DFT results

Formula, Space group, Case, Functional, Electron affinity χ [eV]
PdBaS2(110) surface, "Cmcm, No. 63", 17.0 Å thick, mTASK, 2.19
Ag3AsS4(100) surface, "Pmn21, No. 31", 15.5 Å thick, r²SCAN, 4.60